DFT results

Si: silicon with 2 B, 1 F and 1 H added, and 1 Si removed, in charge state −1, structure 3e340c | PBEsol | relative energy (starting structure = 0): -1.37 eV